DFT results

| crystal | symmetry | case | functional | surface energy [J/m²] |
|---|---|---|---|---|
| SnO2 | P3121 | (10-10) surface, 10.6 Å film | DFT (PBEsol) | 0.1 |